Crystal	Space group	Case	Method	Remark	Energy of formation [eV]
GaRuU	P31m	neutral Vac_Ga, 27-atom cell, from the pure elements	r²SCAN	doubtful: it includes the strain energy of another functional's geometry	2.5